When a Si dangling bond (backed by two Ge and one O) with added Cl near the interface of HfO2/SiO2 on Si0.75Ge0.25(001) strained to Si (lower Si0.75Ge0.25 (001) face against SiO2, interface 4, 0.4 Å into Si0.75Ge0.25) is calculated with r2SCAN (remark: one site in one model; the site was built around H, so may be tight; a lower structure may be missing; not checked against measurements), the binding energy E_b referenced to an isolated Cl atom, positive for a bound state, with the defect charge unchanged at 0 is 4.49 eV, the binding energy with respect to free atomic chlorine (positive if favorable) for a Fermi level at the Si0.75Ge0.25 valence band edge is 4.49 eV, the BE w.r.t. free Cl atom (positive = bound, midgap E_F in Si0.75Ge0.25) is 4.49 eV and the binding energy with respect to free atomic chlorine for a Fermi level at the Si0.75Ge0.25 conduction-band edge (positive means favourable) is 4.40 eV.

When a Si dangling-bond site (backing atoms Si, Si, O) with incorporated chlorine in the vicinity of the interface of HfO2 with (001)-oriented Si (0.6 Å into the silicon from its lower (001) interface with HfO2 (interface 2)) is calculated with HSE06 (remark: one site in one model; the site was built around H, so may be tight; a lower structure may be missing; not checked against measurements), the binding energy E_b referenced to an isolated Cl atom, positive for a bound state, with the defect charge unchanged at 0 is 4.06 eV, the binding energy relative to an isolated Cl atom with the Fermi level at the Si valence band maximum (positive = bound) is 3.74 eV, the binding energy E_b with respect to a free Cl atom (E_F at Si mid-gap, E_b > 0 if bound) is 4.06 eV and the Cl binding energy with respect to the isolated atom, Fermi energy at the conduction-band edge of Si (positive if binding is favourable) is 3.93 eV.